{"compound": "K3V5O14", "space_group": "P31m", "system": "S substituting for O (site 1 of 4), 1 in 28", "method": "HSE06 hybrid DFT", "computed widest gap near the Fermi level [eV]": 2.825, "computed gap between filled and empty levels [eV]": 2.825}
{"compound": "Li2HfBr6", "space_group": "P-31m", "system": "ultrathin sheet, 1 ML", "method": "DFT-LDA", "electron affinity [eV]": 4.22}
{"compound": "SrMgHfZrSb4", "space_group": "P-1", "method": "PET-OMat-S (machine-learned potential)", "shear modulus (Hill average) [GPa]": 21.63, "Young's modulus (Hill average) [GPa]": 57.19, "highest zone-centre vibration of the computed cell [cm⁻¹]": 188.9, "energy of mixing from Mg2HfZrSb4 and Sr2HfZrSb4 in the P2/m structure [meV/atom]": 24.30, "Poisson's ratio (Hill average)": 0.322, "longitudinal speed of sound in a polycrystal [km/s]": 3.588}
{"compound": "LaSeCl (100)", "space_group": "Pnma", "system": "d_slab = 15.0 Å", "method": "TASK", "ionization potential [eV]": 5.98}